DFT results

| Crystal | Symmetry | Method | Bulk modulus B [GPa] |
|---|---|---|---|
| CuHgS₂ | I4̄2d | r2SCAN | 73 |